Computed values

Calculations on In2ZrI6 (indium zirconium iodide) (P4/mnc) with r2SCAN+rVV10 yield a formation enthalpy of -0.81 eV/atom.

Calculations on MnGeB2O6 (R-3) with r2SCAN+U yield a formation enthalpy of -2.35 eV/atom.

Calculations on Na2ReN3 (sodium rhenium nitride) (Cmc2_1) with r2SCAN yield a formation enthalpy of -0.41 eV/atom.

Calculations on Mo2P3 (molybdenum phosphide) (P6_3/mmc) with r2SCAN yield a formation enthalpy of -0.60 eV/atom.

With r2SCAN+rVV10, we obtain for KAlTe2 (I-42d) a formation enthalpy of -0.90 eV/atom.

Calculations on SrTa2O6 (strontium tantalum oxide) (P-31m) with PBE yield a formation enthalpy of -3.01 eV/atom.

Calculations on Cs4CuCl5 (cesium copper chloride) (P-4m2) with r2SCAN+rVV10 yield a formation enthalpy of -1.99 eV/atom.

Calculations on ordered Ni2Ge0.5Si0.5 (P2_1/m) (no spin) with r2SCAN yield a formation enthalpy of -0.39 eV/atom.